A neutral Ta-on-P antisite (site 2 of 2) in TaNbP$_2$ (space group Pc) (32-atom supercell, referenced to the pure elements) was studied in DFT-HSE06 (remark: doubtful: it includes the strain energy of another functional's geometry), where its formation energy equals 5.71 eV.